First-principles data

At the BEEF-vdW on rev-vdW-DF2 geometries level, an ordered monolayer of the alkene C10H20 (Ge-H* + R-CH=CH2 → Ge-CH2CH2R*, R = octyl) on Ge(111):H (1 H per topmost Ge) (Γ = 4.81 molecules nm⁻², 2/cell) (remark: not checked against measurements) shows a reaction energy per molecule (from the uncoated surface and the gas, negative if favourable) of -1.56 eV.
According to LC-ωPBE-D3(BJ)/SMD//B3LYP-D4, aqueous peracetic acid oxidation of Si–H in SiH2(SiH3)-H with HF present, a cluster model of Si (+3 explicit H2O, [preassociated etchant] = 1 M, one-step oxidation) (remark: this method missed its lab check) has a Gibbs energy of the reactant complex relative to the separated reactants (25 °C) of 26.4 kJ/mol, a Gibbs energy of the transition state relative to the separated reactants (Si-O forms, H-O forms, Si-H breaks, O-O breaks and H transfer, 25 °C) of 156.2 kJ/mol and a Gibbs energy of the product complex relative to the separated reactants (25 °C) of -397.1 kJ/mol.